DFT results

| Formula | Case | Method | Remark | Charge state stable throughout the bandgap of single-layer WSe2 [e] |
|---|---|---|---|---|
| an O vacancy with added 2 F near the interface of amorphous HfO2 on monolayer WSe2 | 2.0 Å into the amorphous HfO2 from interface 1 | HISS | one site in one model; shallow levels aren't counted | 0.00 |
| non-bridging O bonded to one Al near the a-Al2O3/1L WSe2 interface | 1.0 Å into the amorphous Al2O3 from interface 2 | HSE06+D3(BJ) | one site in one model; shallow levels aren't counted; a nearby site is lower; a lower state of another sort isn't counted; the defect moves or rebonds away from this site | -1 |